Calculated properties

* TiVGeN [P-3m1]: r2SCAN number of 3d electrons per titanium atom in filled states 2.8, occupied Ti 3d band centre relative to EF -2.93 eV, number of 3d electrons per vanadium atom in filled states 3.8, occupied V 3d band centre relative to EF -2.75 eV, number of 4s electrons per germanium atom in filled states 1.5, occupied Ge 4s band centre relative to EF -9.19 eV
* BaMgAg2In2 [P-3m1]: r2SCAN interband contribution to ε2 at 3 eV 10, interband contribution to ε2 at 5 eV 3.2
* Zr5TaRu4 [P4/mmm]: r2SCAN bare Drude plasma energy 4.39 eV, minimum unscreened ħω_p over polarizations 3.33 eV, lowest plasmon energy 12.64 eV, αs (opaque sample) 42 %, T_lum (film thickness 10 nm) 21 %, hyperbolic bandwidth 0.00 eV
* SrNiIrP2 [I-4m2]: r2SCAN average atomic basin volume of strontium from Bader analysis 18.5 Å3, average atomic basin volume of nickel from Bader analysis 11.9 Å3, average atomic basin volume of iridium from Bader analysis 19.7 Å3, average atomic basin volume of phosphorus from Bader analysis 19.8 Å3